With revM11, we obtain for K5AuBi2 (R-3m) a calculated band gap E_g of 4.4 eV. Calculations on Rb2Ag2HfTe4 (C2/m) with DFT-HSE06 yield a calculated band gap E_g of 0.5 eV.